First-principles data

Q: What does ωB97X-D3(BJ) give for the reactant complex of the gas-phase oxidative addition NbCp(CO)3 + SiH2Cl2 → Nb(SiH2Cl)CpCl(CO)3 (singlet spin state)?
A: The order of the additional carbon-hydrogen bond between the two reacting species from Mayer analysis is 0.13 and the Hirshfeld partial charge summed over the first reactant's atoms is 0.20 e.